DFT results

Formula  Symmetry  System  Method  Remark  Result  expt.
fcc Cu  -  +1.5% biaxial strain in the (110) plane, other dimensions held  r²SCAN  -  mean distance to the nearest neighbour 2.528 Å; shortest distance from Cu to its first shell of neighbours 2.528 Å; longest distance from Cu to its first shell of neighbours 2.566 Å  -
Ca$_{2}$LaTaO$_{6}$  R$\bar{3}$  +1.6% biaxial strain in the (0001) plane, other dimensions held  r²SCAN  -  mean distance to the nearest neighbour 2.127 Å; shortest distance from Ca to its first shell of neighbours 2.368 Å; longest distance from Ca to its first shell of neighbours 2.517 Å  -
LaSc$_{2}$In$_{3}$  P4/mmm  on the lattice of LaY2In3  GGA-PBEsol  -  mean distance to the nearest neighbour 3.215 Å; mean distance from the Sc site to its 8 nearest neighbours 3.160 Å  -
RbRhSe$_{2}$  R$\bar{3}$m  on the lattice of CsRhSe2  r²SCAN  -  mean distance to the nearest neighbour 2.793 Å; mean distance from the Rb site to its 6 nearest neighbours 3.479 Å  -
TiNbMoAl  P4mm  +1.8% shear strain between [001] and [110]  r²SCAN  -  mean distance to the nearest neighbour 2.721 Å; shortest distance from Al to its first shell of neighbours 2.789 Å; longest distance from Al to its first shell of neighbours 3.268 Å  -
MgC$_{2}$  P4$_{2}$/mnm  +1% biaxial strain in the (001) plane, other dimensions held  r²SCAN  -  mean distance to the nearest neighbour 1.561 Å; shortest distance from C to its first shell of neighbours 1.247 Å; longest distance from C to its first shell of neighbours 1.247 Å  -
Ba$_{4}$PBiO  I4mm  +0.75% shear strain between [100] and [001]  HSE  -  mean distance to the nearest neighbour 2.894 Å; shortest distance from Ba to its first shell of neighbours 2.520 Å; longest distance from Ba to its first shell of neighbours 3.209 Å  -
InGa3As3N  Pm  +3.6% uniaxial strain along [001], other dimensions held  r²SCAN  -  mean distance to the nearest neighbour 2.252 Å; shortest distance from N to its first shell of neighbours 1.980 Å; longest distance from N to its first shell of neighbours 1.992 Å  -
ZrPd$_{2}$Zn$_{3}$  P4mm  on the lattice of TiPd2Zn3  r²SCAN  -  mean distance to the nearest neighbour 2.635 Å; mean distance from the Zr site to its 14 nearest neighbours 2.940 Å  -
W$_{3}$Ge  Pm$\bar{3}$n  on the lattice of Cr3Ge  r²SCAN  -  mean distance to the nearest neighbour 2.340 Å; mean distance from the W site to its 14 nearest neighbours 2.642 Å  -
Ga$_{4}$NP$_{2}$As  Pmm2  on the lattice of Al4NP2As  r²SCAN  -  mean distance to the nearest neighbour 2.236 Å; mean distance from the Ga site to its first shell of neighbours 2.249 Å  -
HfPtPdAu  I$\bar{4}$m2  on the lattice of HfPtPdCu  r²SCAN  -  mean distance to the nearest neighbour 2.776 Å; mean distance from the Au site to its 12 nearest neighbours 2.790 Å  -
SiGe  P-3m1  +1.5% biaxial strain in the (0001) plane, other dimensions held  HSE  -  mean distance to the nearest neighbour 2.416 Å; shortest distance from Ge to its first shell of neighbours 2.425 Å; longest distance from Ge to its first shell of neighbours 2.446 Å  -
TaRu$_{3}$Al$_{2}$  P4/mmm  on the lattice of TaRu3In2  r²SCAN  -  mean distance to the nearest neighbour 2.723 Å; mean distance from the Al site to its 14 nearest neighbours 2.939 Å  -
Lu$_{2}$SbTe  R3m  on the lattice of Y2SbTe  r²SCAN  -  mean distance to the nearest neighbour 3.057 Å; mean distance from the Lu site to its 6 nearest neighbours 3.115 Å  -
Nb2O2IBr3  P1  +3% uniaxial strain along [010], other dimensions held  r2SCAN+D3(BJ)  -  mean distance to the nearest neighbour 2.261 Å; shortest distance from O to its first shell of neighbours 1.821 Å; longest distance from O to its first shell of neighbours 2.062 Å  -
NaYIn2Br6  R3  +5.4% shear strain between [0001] and [11-20]  r²SCAN  -  mean distance to the nearest neighbour 2.888 Å; shortest distance from Br to its first shell of neighbours 2.766 Å; longest distance from Br to its first shell of neighbours 3.491 Å  -
Ti$_{3}$NiRh$_{2}$  P4/mmm  on the lattice of Ti3IrRh2  r²SCAN  -  mean distance to the nearest neighbour 2.674 Å; mean distance from the Ni site to its 12 nearest neighbours 2.739 Å  -
AuRhO$_{2}$  R$\bar{3}$m  on the lattice of AuCoO2  r²SCAN  -  mean distance to the nearest neighbour 1.976 Å; mean distance from the Rh site to its 6 nearest neighbours 1.971 Å  -
Cu3Au-type HfIr$_{3}$  -  +2.25% shear strain between [001] and [110]  r²SCAN  -  mean distance to the nearest neighbour 2.765 Å; shortest distance from Hf to its first shell of neighbours 2.765 Å; longest distance from Hf to its first shell of neighbours 2.810 Å  -
CdPtF6  R-3  -  r²SCAN  doubtful: two programs disagree under PBEsol  mean distance to the nearest neighbour 1.979 Å; lattice constant a 5.105 Å; lattice constant c 14.66 Å; mean distance from the Pt site to its 6 nearest neighbours 1.943 Å  a = 5.12, c = 14.62 Å (LiSbF6 type, powder)
Ca$_{4}$Si$_{2}$Se$_{7}$S  Pm  +1.6% biaxial strain in the (100) plane, other dimensions held  r²SCAN  -  mean distance to the nearest neighbour 2.426 Å; shortest distance from Se to its first shell of neighbours 2.272 Å; longest distance from Se to its first shell of neighbours 2.294 Å  -
Au$_{3}$AgZn$_{4}$  R$\bar{3}$m  +2.25% shear strain between [0001] and [11-20]  r²SCAN  -  mean distance to the nearest neighbour 2.685 Å; shortest distance from Zn to its first shell of neighbours 2.672 Å; longest distance from Zn to its first shell of neighbours 3.179 Å  -
orthorhombic CsPbBr3  Pnma  +1.6% uniaxial strain along [010], other dimensions held  r²SCAN  -  mean distance to the nearest neighbour 3.127 Å; shortest distance from Cs to its first shell of neighbours 3.725 Å; longest distance from Cs to its first shell of neighbours 3.948 Å  -